First-principles data

Crystal  Space group  Functional  Volume [Å³/atom]
zinc niobium telluride Zn2Nb2Te5  No. 1  r2SCAN+rVV10  27.6